Computed values

## Sn3TiO8 [R-3]
rigid-ion Morse (force field) results
remark: doubtful: the cell and its end members may not have kept one structure
energy of mixing from SnO2 and TiO2 in the Pa-3 structure: -9.826 meV/atom